DFT results

| crystal | symmetry | case | functional | remark | computed band gap [eV] | expt. |
|---|---|---|---|---|---|---|
| LaRhNiSnAs | P4/nmm | (100) face, 4.3 Å film | r2SCAN+rVV10 | - | 0.0 | - |
| Ba2HgAsSb | P21/m | - | DFT-HSE06 | - | 0.7 | - |
| AuCu4MgZn3 | Fmm2 | - | DFT-HSE06 | - | 0.0 | - |
| Li3AgCu2P2S8 | C2 | - | DFT-r2SCAN | - | 2.1 | - |
| Pt2Pd8Sn | C2/m | (001) face, 11.9 Å film | r2SCAN+rVV10 | - | 0.0 | - |
| TiO (titanium monoxide) | Fm-3m | - | DFT-HSE06 | - | 0.0 | - |
| Sc2NbVO8 | Amm2 | - | TPSS | - | 3.5 | - |
| Y8Bi2Te3S3 | C2/m | - | optB88-vdW | - | 0.0 | - |
| CaPb2Te3 | Immm | (010) face, 12.8 Å film | DFT-HSE06 | - | 1.9 | - |
| GdCuOSe | P4/nmm | (100) face, 3.9 Å film | LDA+U+SOC | - | 1.2 | - |
| Cu4Zn2SnPbS8 | Pm | - | SOGGA | - | 0.0 | - |
| CrNi5Zn4 | P4/mmm | (110) surface, 7.3 Å film | DFT-HSE06 | - | 0.0 | - |
| CsHgFCl2 | P21/m | (010) face, 6.7 Å film | sX-LDA | doubtful: the cells may differ in a second way, such as a distortion that only some of them made, so their differences needn't come from the stated change | 4.1 | - |
| MgIn6Sn2 | P-3m1 | - | mTASK | - | 0.0 | - |
| Hf3N4 (hafnium(IV) nitride) | C2/m | (001) face, 5.4 Å film | r2SCAN+rVV10 | - | 2.1 | bulk Hf3N4 (cubic Th3P4 type, I-43d): band gap = 1.8 eV (nearly direct; spectroscopy combined with theory, soft X-ray spectroscopy) |
| LaRhGa | P63/mmc | (11-20) face, 6.5 Å film | DFT-r2SCAN | - | 0.0 | - |